First-principles data

RuZn$_{6}$ [Fm$\bar{3}$m, #225] by PET-MAD-S 1.6 (machine-learned potential) -> formation energy -0.2 eV/atom
ReFe$_{2}$In [Fm$\bar{3}$m, #225] by GGA-PBEsol (remark: doubtful: a reported test of magnetic order or of stability may not show what is said of it) -> largest spin moment on one atom 1.124 μB